Simulation summary

When the ruthenium iridium silicide Ru₅IrSi₄ (P4/mmm) (spin polarisation off) is calculated with GGA-PBE, the bulk modulus is 268 GPa.
We ran r2SCAN meta-GGA on the scandium titanium tungsten boride ScTiW₂B₆ (I4₁md) and found that its bulk modulus is 286 GPa.